Calculations on the Sr–Ir pair (neutral atoms, isolated) (sign convention: + for a positive Ir end, state: lowest found) with scalar-relativistic r²SCAN yield a dipole moment at R = 1.4 Å of -4.55 D, a dipole moment at R = 1.5 Å of -4.96 D, a dipole moment at R = 1.6 Å of -5.31 D, a dipole moment at R = 1.8 Å of -5.92 D, a dipole moment at R = 2 Å of -6.63 D and a dipole moment at R = 2.2 Å of -6.59 D.
Calculations on gaseous WO(CH3)Cl3 with ωB97X-D3(BJ) yield a permanent dipole moment of 1.66 D.
Calculations on the Be–Mg pair (neutral atoms, isolated) (sign convention: + for a positive Mg end, state: lowest found) with scalar-relativistic r²SCAN yield a dipole moment at R = 1.2 Å of 1.58 D, a dipole moment at R = 1.3 Å of 1.62 D, a dipole moment at R = 1.4 Å of 1.73 D, a dipole moment at R = 1.5 Å of 1.89 D, a dipole moment at R = 1.6 Å of 1.34 D and a dipole moment at R = 1.8 Å of 1.46 D.
With ωB97M-V without VV10//ωB97X-D3(BJ), we obtain for gaseous Ir(allyl)2 (name: bis(allyl)iridium) a total dipole moment of 0.28 D.
With scalar-relativistic r²SCAN, we obtain for the W–Tl pair (neutral atoms, isolated) (sign convention: + for a positive Tl end, state: lowest found) a dipole moment at R = 0.45 Å of -2.27 D, a dipole moment at R = 0.5 Å of -2.42 D, a dipole moment at R = 0.6 Å of -3.95 D, a dipole moment at R = 0.7 Å of -5.32 D, a dipole moment at R = 0.8 Å of -4.30 D and a dipole moment at R = 0.9 Å of -4.04 D.
With ωB97M-V without VV10//ωB97X-D3(BJ), we obtain for gaseous ZnMe(NMe2) (name: (dimethylamido)(methyl)zinc) a total dipole moment of 0.40 D.
With ωB97M-V without VV10//ωB97X-D3(BJ), we obtain for gaseous WClBr4 (name: tetrabromochlorotungsten) a total dipole moment of 0.70 D.
Calculations on the Ne–Tc pair (neutral atoms, isolated) (sign convention: + for a positive Tc end, state: lowest found) with scalar-relativistic r²SCAN yield a dipole moment at R = 1.8 Å of -3.01 D, a dipole moment at R = 2 Å of -2.33 D, a dipole moment at R = 2.2 Å of -1.79 D, a dipole moment at R = 2.4 Å of -1.35 D, a dipole moment at R = 2.6 Å of -0.98 D and a dipole moment at R = 2.8 Å of -0.70 D.
Calculations on an isolated pair of neutral Zn and Tc atoms (lowest electronic state found, positive if the Tc end is positive) with scalar-relativistic r²SCAN yield a dipole moment at R = 1.3 Å of 3.59 D, a dipole moment at R = 1.4 Å of 3.20 D, a dipole moment at R = 1.5 Å of 2.50 D, a dipole moment at R = 1.6 Å of 2.28 D, a dipole moment at R = 1.8 Å of 1.84 D and a dipole moment at R = 2 Å of 1.49 D.
With ωB97M-V without VV10//ωB97X-D3(BJ), we obtain for gaseous Ru(CO)3(PF3) (name: tricarbonyl(trifluorophosphine)ruthenium) a total dipole moment of 1.71 D.
Calculations on the Ru–Os pair (neutral atoms, isolated) (sign convention: + for a positive Os end, state: lowest found) with scalar-relativistic r²SCAN yield a dipole moment at R = 1.5 Å of 0.07 D, a dipole moment at R = 1.6 Å of 0.26 D, a dipole moment at R = 1.8 Å of 0.18 D and a dipole moment at R = 2 Å of -0.49 D.
Calculations on gaseous Si(iPr)(OMe)3 with PBE0-D3(BJ) yield a permanent dipole moment of 1.16 D, a highest occupied molecular orbital eigenvalue, ε$_{HOMO}$ of -7.60 eV, a theoretical E$_{LUMO}$ − E$_{HOMO}$ of 7.41 eV, an E$_{ZPVE}$ of 584.6 kJ mol⁻¹, a standard entropy S° at 298 K of 514 J/(mol K) and a harmonic wavenumber of the strongest infrared band of 1147 1/cm.
With scalar-relativistic r²SCAN, we obtain for an isolated pair of neutral Xe and Ta atoms (lowest electronic state found, positive if the Ta end is positive) a dipole moment at R = 1.5 Å of -0.26 D, a dipole moment at R = 1.6 Å of -0.36 D, a dipole moment at R = 1.8 Å of -0.31 D, a dipole moment at R = 2 Å of -0.70 D, a dipole moment at R = 2.2 Å of -1.15 D and a dipole moment at R = 2.4 Å of -1.53 D.
Calculations on gaseous [Pb(OEt)2]2 with PBE0-D3(BJ) yield a permanent dipole moment of 0.18 D, a highest occupied molecular orbital eigenvalue, ε$_{HOMO}$ of -6.78 eV, a theoretical E$_{LUMO}$ − E$_{HOMO}$ of 5.35 eV, an E$_{ZPVE}$ of 731.8 kJ mol⁻¹, a standard entropy S° at 298 K of 675 J/(mol K) and a harmonic wavenumber of the strongest infrared band of 1093 1/cm.
Calculations on gaseous W(NtBu)2(NEt2)2 with PBE0-D3(BJ) yield a permanent dipole moment of 0.69 D, a highest occupied molecular orbital eigenvalue, ε$_{HOMO}$ of -5.59 eV, a theoretical E$_{LUMO}$ − E$_{HOMO}$ of 5.32 eV, an E$_{ZPVE}$ of 1394.7 kJ mol⁻¹, a standard entropy S° at 298 K of 785 J/(mol K) and a harmonic wavenumber of the strongest infrared band of 1303 1/cm.
Calculations on gaseous Mo(C8H12Ge)(CO)3 (C8H12Ge has SMILES [CH2-][Ge]([CH3])([CH3])[c]1cc[cH-]c1) (from the crystal with space group P-1, 4 formula units per primitive cell) with rev-vdW-DF2 yield a total dipole moment of 4.47 D, an average length of the Mo–C bonds of 2.231 Å and an average length of the Mo–Ge bonds of 3.208 Å.
With PBE0-D3(BJ), we obtain for gaseous [BeI2]2 a permanent dipole moment of 0.01 D, a highest occupied molecular orbital eigenvalue, ε$_{HOMO}$ of -7.48 eV, a theoretical E$_{LUMO}$ − E$_{HOMO}$ of 6.13 eV, an E$_{ZPVE}$ of 19.4 kJ mol⁻¹, a standard entropy S° at 298 K of 433 J/(mol K) and a harmonic wavenumber of the strongest infrared band of 673 1/cm.
Calculations on gaseous Cu(C7H10F6NO2)2 (C7H10F6NO2 has SMILES COCCNCC([O-])(C(F)(F)F)C(F)(F)F) (from the crystal with space group P-1, 3 formula units per primitive cell) with rev-vdW-DF2 yield a total dipole moment of 5.16 D, a lowest harmonic frequency ω$_{min}$ of 20 1/cm, an average length of the Cu–O bonds of 1.919 Å and an average length of the Cu–N bonds of 2.019 Å.
With ωB97M-V without VV10//ωB97X-D3(BJ), we obtain for gaseous InHCl2 (name: dichlorohydridoindium) a total dipole moment of 2.52 D.
With PBE0-D3(BJ), we obtain for gaseous SnMe3(SiMe3) a permanent dipole moment of 0.76 D, a highest occupied molecular orbital eigenvalue, ε$_{HOMO}$ of -6.62 eV, a theoretical E$_{LUMO}$ − E$_{HOMO}$ of 6.29 eV, an E$_{ZPVE}$ of 574.7 kJ mol⁻¹, a standard entropy S° at 298 K of 540 J/(mol K) and a harmonic wavenumber of the strongest infrared band of 776 1/cm.
Calculations on gaseous HfPh4 with PBE0-D3(BJ) yield a permanent dipole moment of 0.00 D, a highest occupied molecular orbital eigenvalue, ε$_{HOMO}$ of -7.15 eV, a theoretical E$_{LUMO}$ − E$_{HOMO}$ of 5.64 eV, an E$_{ZPVE}$ of 942.9 kJ mol⁻¹, a standard entropy S° at 298 K of 691 J/(mol K) and a harmonic wavenumber of the strongest infrared band of 1105 1/cm.
With ωB97X-D3(BJ), we obtain for gaseous MoH(SiH3O)Cl4 (remark: a species has a lower, rearranged form) a permanent dipole moment of 1.40 D.
With PBE0-D3(BJ), we obtain for gaseous AlMeCl2(NHMe2) a permanent dipole moment of 6.19 D, a highest occupied molecular orbital eigenvalue, ε$_{HOMO}$ of -7.85 eV, a theoretical E$_{LUMO}$ − E$_{HOMO}$ of 7.18 eV, an E$_{ZPVE}$ of 355.8 kJ mol⁻¹, a standard entropy S° at 298 K of 436 J/(mol K) and a harmonic wavenumber of the strongest infrared band of 516 1/cm.
Calculations on gaseous SeI2 (name: selenium diiodide) with ωB97M-V without VV10//ωB97X-D3(BJ) yield a total dipole moment of 0.13 D.